First-principles data

Crystal & System & Functional & Remark & Monolayer thickness (from the uncoated surface's top atom to the molecules', not counting H) [Å] \\
\hline
bare (110)-oriented tungsten surface & ordered monolayer of the phosphonic acid C4H11O3P (R-PO(OH)2 → RPO3H* + ½ H2, R = butyl), Γ = 3.54 molecules nm⁻², 1/cell & rev-vdW-DF2 & this kind of calculation missed its lab check & 6.2 \\